Within rev-vdW-DF2, an ordered monolayer of the carboxylic acid C12H24O3 (R-COOH → RCOO* + H*, R = 11-hydroxyundecyl, H* on a surface anion) on clean TiO2 anatase (101) (surface density 2.58 molecules per nm², 1 in each cell) (remark: this kind of calculation missed its lab check; such tilts were far too large) is found to have a tilt of the tails from the surface normal of 64 degrees.
Within HSE06 ΔSCF on r2SCAN geometries, the gallium–hafnium complex (Ga(Al)–Hf(Al)) in aluminum nitride (charge +1, atom: Hf with 5 N at 2.02 to 2.91 Å, part of the defect) (remark: such values missed their lab check, which had only other elements; the frozen core may make Hf's shifts 10 to 20% too large) is found to have a core-level Hf 4f binding-energy shift (relative to Hf on Al's site at charge +1) of -0.07 eV.
Within LC-ωPBE-D3(BJ)/SMD//B3LYP-D4, the aqueous cleavage of the Al-O bond of [AlF2(H2O)3-OH2]⁺ by water (water ligand exchange in neat water with 3 additional explicit waters) (remark: this method missed its lab check) is found to have a Gibbs energy of the reactant complex relative to the separated reactants (25 °C) of -8.5 kJ/mol.
A surface Hf atom (bonded to 5 O and N, and to N of the adsorbate; 1.1 Å below the adsorbate-free surface's top heavy atom) beside intact adsorbed Hf(NMe2)4 on amine-functionalized monoclinic HfO2(001) bearing 3.8 bridging NH2 and 3.8 bridging OH groups per square nanometer (at a coverage of 0.95/nm²) was studied in r2SCAN ΔSCF on r2SCAN+rVV10 geometries (remark: its lab check passed, but had no case like this; the surface is metastable, as it has a lower form; at best metastable, as a reacted form is lower; less sure, as electrons probably drifted into a level that the hole pulls down; less sure for a transition metal in a compound), where its core-level Hf 4f7/2 binding-energy shift (relative to the substrate's own line) equals -0.09 eV and its final-state (screening) part of the Hf 4f7/2 shift (relative to the substrate's own line) equals -0.05 eV.
Within HSE06 on r2SCAN+rVV10 geometries, monoclinic (P21/c) Hf0.5Zr0.5O2 with Zn on 3.12% of the cation sites and compensating vacancies on 1.56% of the O sites (clamped to the polar phase's (001) plane at -2% biaxial strain, in its own lowest orientation, one quasi-random Zr16Hf15ZnO63 cell) (remark: not checked against measurements) is found to have a highest filled level relative to the polar Pca21 film's (aligned at the anions) of -0.07 eV and a lowest empty level relative to the polar Pca21 film's (aligned at the anions) of 0.06 eV.
Cl on O's site next to N on O's site in alpha-Al2O3 in R-3c (charge +1, spin 1/2, about C1 symmetry) was studied in DD-PBE0 on HSE06 geometries, where its net spin on all the Al atoms equals 0.03 electrons, its net spin on all the Cl atoms equals 0.05 electrons, its net spin on all the N atoms equals 0.83 electrons and its net spin on all the O atoms equals 0.09 electrons.
Within ωB97M-V/SMD//B3LYP-D4, the aqueous cleavage of the Ge-O bond of Ge(GeH3)(OH)2-OGeH3 (a cluster model of germanium's native oxide) by HF with H3O⁺ (associative mechanism, 3 additional explicit waters, preformed etchant complex at 1 mol/L) (remark: this method missed its lab check) is found to have a Gibbs energy of the reactant complex relative to the separated reactants (25 °C) of 14.3 kJ/mol, a Gibbs energy of the first transition state relative to the separated reactants (Ge-F forms and H transfer, 25 °C) of 21.5 kJ/mol, a Gibbs energy of the first intermediate relative to the separated reactants (adduct, 25 °C) of -2.2 kJ/mol, a Gibbs energy of the second transition state relative to the separated reactants (H transfer, 25 °C) of 6.9 kJ/mol, a Gibbs energy of the second intermediate relative to the separated reactants (adduct, 25 °C) of 4.4 kJ/mol and a Gibbs energy of the third transition state relative to the separated reactants (Ge-O breaks, 25 °C) of 14.2 kJ/mol.
A C atom (bonded to 3 H and Ga; one of 3 alike) of intact adsorbed GaMe3 on bare GaN (10-10) substrate (at a coverage of 1.01/nm²) was studied in r2SCAN on r2SCAN+rVV10 geometries (remark: at best metastable, as a reacted form is lower), where its Bader charge of C (ground state) equals -0.45 e, its Bader charge of C (with the core hole, counting its charge) equals -1.24 e, its adsorbate's gain of Bader electrons with the core hole (which overstates the charge transfer) equals 0.17 and its range of the initial-state C 1s shifts over the like atoms (highest less lowest) equals 0.11 eV.
Within DD-RSH-CAM, substitutional yttrium on the bismuth site in BiSbTe3 in P2/m (atomically ordered alloy) is found to have a distance from the Y atom to its nearest neighbour, Te (charge 0) of 3.07 Å and a displacement of the Y atom from the lattice site (charge 0) of 0.16 Å.
interstitial oxygen near the interface between amorphous SiO2 and the underlying amorphous InGaZnO4 (d = 5.1 Å from interface 1 into the a-InGaZnO4, bonded to 1 O (charge +2), bonded to 1 Ga, 1 In and 1 Zn (charge 0)) was studied in TASK (remark: one site in one model; shallow levels aren't counted; includes a wider rearrangement of the stack; the defect moves or rebonds away from this site; its depth differs with its charge), where its stable charge with the Fermi level at the VBM of amorphous InGaZnO4 equals 2 e and its stable charge with the Fermi level at the CBM of amorphous InGaZnO4 equals 0.00 e.
Within PBE0-D3(BJ)//ωB97X-D3(BJ), the ligand-exchange pathway from SiH2I2 + Ga(CH3)3 to SiHI2CH3 + GaH(CH3)2 in the gas phase (remark: not checked against measurements) is found to have an activation enthalpy at 298 K (from separated reactants, singlet path) of 66.7 kJ/mol.
A Ga atom (bonded to 4 O; 3.10 Å from the defect) at interstitial H (charge -1; as a hydroxyl; nearest metals Zn at 2.2 Å, Zn at 2.5 Å, Ga at 2.7 Å, Ga at 2.8 Å and Ga at 3.0 Å) in amorphous Ga-Zn mixed oxide with a molar Ga-to-Zn ratio of 1:1 was studied in LAK on r2SCAN geometries (remark: such values missed their lab check; a learned potential made the glass; metals trap two of the electrons), where its quadrupole coupling C_Q of ⁷¹Ga equals 33.5 MHz.
Within binary-encounter-Bethe (BEB) theory on G0W0 levels//ωB97X-D3(BJ), gaseous SeO(OH)2 (name: dihydroxooxoselenium) (remark: not checked against measurements) is found to have an electron energy at the peak of the ionization cross section of 89 eV.
the aqueous conversion of [Ce(C4H5NO4)(H2O)6]⁺ (tricapped trigonal prismatic, doublet, ligand bound by 1 amine N and 2 carboxyl O) to [Ce(C4H6NO4)(OH)(H2O)5]⁺ (capped octahedral, doublet, ligand bound by 1 carboxyl O, protonated at amine N) (balanced by liquid water; ligand, in any protonation state: iminodiacetate) was studied in r2SCAN-D4/SMD//B3LYP-D4 with no outer waters (remark: not checked against measurements; a structure keeps a stray imaginary mode; Ce's f orbital was held fixed, which can move it by several kJ/mol), where its standard Gibbs energy change at 25 °C equals 27.8 kJ/mol.
Within r2SCAN, an O atom (bonded to 3 Ga; to 4 Ga without the defect; 1.96 Å from the defect) at interstitial H (charge -1; as a hydroxyl; nearest metals Zn at 2.2 Å, Zn at 2.5 Å, Ga at 2.5 Å, Ga at 2.7 Å and Ga at 2.7 Å) in amorphous Ga-Zn mixed oxide with a molar Ga-to-Zn ratio of 2:1 (remark: not checked against measurements; a learned potential made the glass; the structure isn't a minimum in HSE06; metals trap two of the electrons; includes a lasting rearrangement of the glass; without the cell's charged background, about 0.2 eV higher per unit of positive charge; with the core hole its sign may differ) is found to have an initial-state O 1s binding-energy shift (relative to its element's mean in the defect-free film) of -0.63 eV and an initial-state O 1s binding-energy shift (relative to the same atom without the defect) of -0.28 eV.
InGaZnO4:Ge (R3m) at a doping concentration of 4.9×10²⁰ cm⁻³ (4% of Ga replaced) (crystalline, separate Ga and Zn layers, periodic dopants (q = 0), undoped r2SCAN cell, w/o SOC) was studied in LAK on r2SCAN geometries (remark: not checked against measurements), where its number of free electrons per dopant equals 1.
an extra Rh atom in amorphous Al3O3N (charge +1, mean over cells) was studied in r2SCAN (remark: not checked against measurements; a learned potential made the glass), where its barrier to migrate 10 Å from its lowest site equals 2.70 eV.
a perovskite-type BaTiO3/CaTiO3 superlattice with (110) interfaces (1 and 1 cation planes in turn, stress-free, space group Amm2, pseudocubic axes a ≤ b, single domain at 0 K and fixed strain) was studied in r2SCAN+rVV10 with PBEsol's Born charges and ε∞ (remark: this method missed its lab check; functionals give different forms of the perovskite cell; the cell is polar, so this may be a frozen ferroelectric's response), where its mean static permittivity equals 37.4, its static permittivity normal to the layers equals 33.0, its static permittivity along a equals 46.4, its static permittivity along b equals 16.7 and its static permittivity along c equals 49.2.
The calcium–nitrogen complex (Ca(Ga)–N(O)) in beta-gallium oxide (charge +3, spin 1/2, on the O site with 3 Ga at a mean 1.91 Å and the Ga site with 6 O at a mean 2.00 Å, about C1 symmetry, nucleus: O with 1 N at 1.36 Å and 2 Ga at 2.02 to 2.15 Å, 1.36 Å from the atom with the most spin) was studied in HSE06, where its principal ¹⁷O hyperfine value (smallest in size) equals 5.00 MHz, its principal ¹⁷O hyperfine value (middle in size) equals 7.63 MHz, its principal ¹⁷O hyperfine value (largest in size) equals -62.9 MHz and its core-polarization part of the isotropic ¹⁷O hyperfine coupling equals 16.4 MHz.
Within HSE06 on r2SCAN geometries, Be_i at the B-terminated core of the 30° Shockley partial in boron arsenide in F-43m (Burgers vector 1/6⟨112⟩, line along ⟨110⟩, glide plane (111), core structure: glide set, with its core atoms paired along the line, one defect per 13.5 Å of line) (remark: the same calculation in r2SCAN missed its lab check in Si) is found to have a binding energy to the dislocation (positive if they attract, Fermi level 0.12 eV above the valence band) of 0.98 eV and a binding energy to the dislocation (positive if they attract, Fermi level 1.16 eV above the valence band) of 3.06 eV.
Within RPBE + harmonic transition-state theory on rescaled rev-vdW-DF2 geometries and vibrations, N migration toward the interior of CoSi at its Co/Si-terminated (100) facet (N coverage 5.1 nm⁻² (4 per cell), least strongly bound atom, lowest-energy adsorption site → lowest-energy subsurface site (depth ≤ 2.15 Å), others stay on the surface) (remark: not checked against measurements; metastable, as a structure with two adatoms bonded lies lower; the saddle leads to a state with a displaced host atom) is found to have a log10 of the rate constant in s⁻¹ (200 °C) of 5.8, a log10 of the rate constant in s⁻¹ (300 °C) of 7.0 and a log10 of the rate constant in s⁻¹ (400 °C) of 8.0.
Within binary-encounter-Bethe (BEB) theory on Hartree-Fock orbitals with an ωB97M-V threshold, gaseous NH (name: imidogen) (remark: not checked against measurements) is found to have a total electron-impact ionization cross section at 15 eV of 0.107 Å², a total electron-impact ionization cross section at 20 eV of 0.554 Å² and a total electron-impact ionization cross section at 30 eV of 1.22 Å².
Those unreacted N-H bonds that were held in place (1 per cell) around the step N-H* + HfCl4 → N-HfCl3* + HCl on (10-10)-oriented β-Si3N4 with 4.5 NH2 and 4.5 NH surface species per nm² (1.3 nm² supercell) was studied in finite-field PBEsol (remark: not checked against measurements; the product may have lower forms; each bond is taken as a local mode), where its summed infrared intensity of their stretches (after the step, field normal to the surface) equals 3 km/mol.
a periodically repeated stack of (001)-oriented TiO2 and HfO2 layers on a common anatase lattice (stacking 2/1, fully relaxed, space group C2/c, a ≤ b along ideal anatase axes, single-domain state at 0 K, cell shape and size fixed) was studied in LDA (remark: the same calculation in r2SCAN+rVV10 missed its lab check), where its permittivity between fields of ±1 MV/cm (normal to the layers) equals 20.1, its polarization induced by 1 MV/cm (normal to the layers) equals 1.69 μC/cm² and its energy density stored at 1 MV/cm (normal to the layers) equals 0.84 J/cm³.